First-principles data

With DFT-r2SCAN, we obtain for Al_Si at the NiSi2(001)/Si(001) interface (2D concentration of 0.84×10¹⁴ atoms per cm²) (remark: an idealized interface; this method failed its lab check) an n-type SBH modulation by the interfacial dopant, relative to the undoped contact of 0.02 eV.